compound & symmetry & case & theory & atomic volume [Å^3/atom] \\
\hline
PtSnNbTe$_{6}$ & R3 & - & rVV10 & 30.5 \\
Al$_{2}$RuTi & F$\bar{4}$3m & +0.75% equibiaxial strain in (111) & GGA-PBEsol & 14.3 \\
Pb$_{5}$Se$_{3}$Te$_{2}$ & C2/m & P = 1.5 GPa & r²SCAN & 30.6 \\
Au2GeSe3 & Cc & - & PET-OMAD-S (machine-learned potential) & 23.7 \\